With r2SCAN, we obtain for Bi3Al5O12 (Ia-3d) an energy offset between the first and second valence bands of 0.00 eV.
With r2SCAN+rVV10, we obtain for Cs₂Ag₂SnTe₄ (Fmm2) an energy offset between the first and second valence bands of 0.18 eV.
Calculations on KCuHfSeS₂ (Cmcm) with r2SCAN yield an energy offset between the first and second valence bands of 0.31 eV.
With r2SCAN, we obtain for YIn(PO4)2 (I-4m2) an energy offset between the first and second valence bands of 0.11 eV.
Calculations on Sr(SeH)I (P6₃mc) with r2SCAN+rVV10 yield an energy offset between the first and second valence bands of 0.00 eV.
Calculations on Na₃Pm₂AcSe₆ (C2/m) with r2SCAN+rVV10 yield an energy offset between the first and second valence bands of 0.00 eV.
With r2SCAN, we obtain for Ba₂OsH₆ (Fm-3m) an energy offset between the first and second valence bands of 0.00 eV.
Calculations on Ag₃NbS₄ (Pmn2₁) with r2SCAN yield an energy offset between the first and second valence bands of 0.38 eV.
Calculations on Y₂PoS₂ (P-3m1) with r2SCAN+rVV10 yield an energy offset between the first and second valence bands of 0.00 eV.
With r2SCAN+rVV10, we obtain for (PCl₄)(ICl₂) (P-42₁m) an energy offset between the first and second valence bands of 0.00 eV.
Calculations on Rb₂NaHoCl₆ (I4/m) with r2SCAN+rVV10 yield an energy offset between the first and second valence bands of 0.00 eV.
With r2SCAN+rVV10, we obtain for PaS₄I (P2₁/m) an energy offset between the first and second valence bands of 0.30 eV.